| compound | symmetry | system | theory | remark | result |
|---|---|---|---|---|---|
| Cu | Fm-3m | Li migration by the vacancy mechanism, on Cu's site, paired with a vacancy of Cu | DFT (r2SCAN) | this method missed its lab check on differences between solutes | intrinsic diffusion activation energy (equilibrium vacancies) 1.89 eV; E_a for diffusion at constant c_v 0.73 eV |
| 4H-polytype SiC, (000-1) surface with bilayer steps, remaining dangling bonds terminated by H | - | reaction SiH3CH3(g) → SiH2CH3* + H* (dissociative adsorption) at two neighbouring atoms of a step's edge (bare Si and bare Si), 2.62 nm² supercell | rev-vdW-DF2//r2SCAN+rVV10 | r2SCAN+rVV10 missed its lab check on barriers; a barrierless path may exist; a spin crossing wasn't calculated; its electronic state is in doubt | activation barrier relative to the adsorbed state -0.05 eV; energy barrier of the reverse step 2.59 eV; effective energy barrier (largest climb from any state to any later state on the path) 0.00 eV |
| bare Si(100) p(2×2) surface with tilted dimers | - | surface Si atom (bonded to 3 Si, and to Ga of the adsorbate; 0.1 Å below the adsorbate-free surface's top heavy atom) beside intact adsorbed GaMe3, surface coverage 0.85 nm⁻² | HSE06 ΔSCF on r2SCAN+rVV10 geometries | its lab check passed, but had no case like this; at best metastable, as a reacted form is lower | binding energy E_b of the silicon 2p3/2 level with respect to the vacuum level of the surface without adsorbates (calibrated to one measured line) 103.70 eV; Si 2p3/2 binding energy shift relative to the substrate peak -0.60 eV |
| quartz (O2Si) | P3221 | arsenic replacing oxygen (As_{O}), total spin moment of 1 μB in the 0 charge state and 0 μB in the -1 charge state | hybrid DFT (HSE06) | a lower state was found; such energies were too low in their lab check | vertical luminescence energy for conduction-band electron capture, initial defect charge 0 1.70 eV; Franck-Condon photoionization energy for electron release from charge -1 3.65 eV; photon energy of vertical emission on hole capture at charge -1, if radiative 4.18 eV; vertical photoionization energy for hole emission from charge state 0 6.12 eV |
| gas-phase fragmentation of the GaH2(AsH3)⁻ anion to GaH(AsH3)⁻ and atomic hydrogen | - | - | ωB97M-V//ωB97X-D3(BJ) | not checked against measurements | energy change on dissociation at 0 K 2.75 eV |
| N on O's site in amorphous In-Zn oxide (In:Zn = 2:1) | - | at an O site originally bonded to Zn at 1.90 Å, In at 2.05 Å, In at 2.08 Å | DFT (r2SCAN) | a learned potential made the glass; not checked against measurements, and a related check on crystals missed; a single hole may be bound too weakly; one site in one model; includes a lasting rearrangement of the glass | (0/−) defect level below the bottom of the conduction band 0.35 eV; (0/−) defect level above the top of the valence band 0.56 eV |
| wurtzite GaN doped with 16.7% B on the cation sites | - | ε = -2% (biaxial), (0001) film, Ga40B8N48 SQS supercell, collective wurtzite-to-wurtzite inversion via the layered-hexagonal geometry | r2SCAN+rVV10 | - | volume per cation at the transition state 22.38 Å³; (c/a)_TS 1.898; theoretical VBM–CBM gap (at the transition state) 2.46 eV |
| Si-terminated HfSi(210) slab with SiHI2 adsorbed (bulk axes b < c < a) | - | - | rev-vdW-DF2 | this method missed its lab check; an adsorbate has partly split | formation energy w.r.t. HI(g) + SiH4(g) + H2(g) -3.62 eV |
| bare (110) face of molybdenum | - | reaction [C4H7O]* + HfCl4 → Cl* + [C4H7O]HfCl3* at a full inhibitor layer of butanal (bound by butanal → C4H7O* + ½ H2; 5.9 per nm²), less one molecule per cell,, surface cell area 1.54 nm² | rev-vdW-DF2//r2SCAN+rVV10 | not checked against measurements; an inhibitor lifts off the surface, over an unknown barrier; an unconfirmed saddle; includes a rearrangement of the surface; the top may be a constrained point on the way into the layer | apparent barrier (transition state vs. separated reactants) 0.28 eV; activation energy from the adsorbed state 0.64 eV |
| gas-phase dissociative ionization e⁻ + Ga(acac)2 → Ga(acac)⁺ + acac + 2 e⁻ | - | acac: acetylacetonato | r2SCAN-D4//ωB97X-D3(BJ) | not checked against measurements | reaction threshold energy from thermochemistry at 0 K 9.96 eV |
| Ti(N(CH3)2)2Cl2* + AlCl3* → Ti(N(CH3)2)2Cl* + AlCl4* on the Al-terminated Al3Ti(110) surface | - | - | r2SCAN+rVV10//rev-vdW-DF2 | this method puts whole depositions too far uphill | reaction energy with each species adsorbed separately 0.52 eV |
| gas-phase reaction HF + Si(NH2)3 → H + SiF(NH2)3 | - | second reactant: a molecular model of a K centre, which is a threefold Si with an unpaired electron; surface modeled: silicon nitride | PW6B95-D3(BJ)//ωB97X-D3(BJ) | not checked against measurements | ΔH‡(298 K) relative to separated reactants on the doublet surface 30.3 kJ mol⁻¹ |